compound	symmetry	case	theory	mean atomic volume [Å³/atom]
L12 Pd3Fe	-	-	optB88-vdW	14.7
InGaAlSb3	P3m1	+1.5% biaxial strain in the (0001) plane	AM05	31.6